r2SCAN+rVV10 run on trigonal CGaNTi3 in P-3m1, trigonal, germanium substituting for gallium, 1 out of 8 (remark: doubtful: it includes the strain energy of another functional's geometry) finished: substitution energy = -0.18 eV
BEEF-vdW run on ilmenite NiO3Ti in R-3, rhombohedral, silicon substituting for nickel, 1 out of 8 (remark: not the ground state; doubtful: it includes the strain energy of another functional's geometry) finished: substitution energy = -2.64 eV
PBEsol run on hexagonal CaO4S in P6_422, hexagonal, sodium substituting for calcium, 1 out of 6 finished: substitution energy = 5.47 eV
r2SCAN run on trigonal Al5InP3Sb3 in P3m1, trigonal, zinc substituting for indium, 1 out of 4 finished: substitution energy = -0.46 eV
HSE06 run on tetragonal BIn2P3 in I-4m2, tetragonal, iron substituting for indium, 1 out of 10 (remark: doubtful: it includes the strain energy of another functional's geometry) finished: substitution energy = 0.56 eV
PBEsol run on trigonal AgBa2 in P31m, trigonal, cadmium substituting for silver (site 1 of 2), 1 out of 9 finished: substitution energy = -0.13 eV
BLYP run on vysotskite (PdS) in P42/m, Mo substituting for Pd (site 3 of 3), 1 in 16 (remark: doubtful: it includes the strain energy of another functional's geometry) finished: substitution energy = 0.92 eV
LDA run on trigonal MoS2Se2Ti in P3m1, trigonal, chlorine substituting for sulfur (next to 3 Ti), 1 out of 8 finished: substitution energy = -0.79 eV
r2SCAN+rVV10 run on Heusler AlNbRu2, manganese substituting for aluminum, 1 out of 8 finished: substitution energy = 1.77 eV
HSE06 run on monoclinic CdSe4Te2Zn5 in Cm, monoclinic, gold substituting for zinc (site 5 of 5), 1 out of 15 (remark: doubtful: it includes the strain energy of another functional's geometry) finished: substitution energy = 2.44 eV
SevenNet-l3i5 (machine-learned potential) run on trigonal Au2Ca2PSb in P3m1, trigonal, tellurium substituting for antimony, 1 out of 9 finished: substitution energy = -0.89 eV
LDA run on trigonal I6RuZr in P31m, trigonal, titanium substituting for zirconium, 1 out of 6 (remark: doubtful: it includes the strain energy of another functional's geometry) finished: substitution energy = 0.73 eV
r2SCAN+D3(BJ) run on monoclinic C4Hf5N in C2/m, monoclinic, molybdenum substituting for hafnium (site 1 of 3), 1 out of 15 finished: substitution energy = 3.11 eV
r2SCAN run on 1T-S2Ti, rhenium substituting for titanium, 1 out of 9 (remark: doubtful: it includes the strain energy of another functional's geometry) finished: substitution energy = 4.02 eV
WC run on trigonal Pt2Si in P31m, trigonal, lithium substituting for silicon (9-fold site), 1 out of 9 (remark: doubtful: it includes the strain energy of another functional's geometry) finished: substitution energy = 1.23 eV
SevenNet-0 (machine-learned potential) run on orthorhombic Au2CuPd5 in Pbam, orthorhombic, lithium substituting for palladium (site 3 of 3), 1 out of 20 finished: substitution energy = -1.24 eV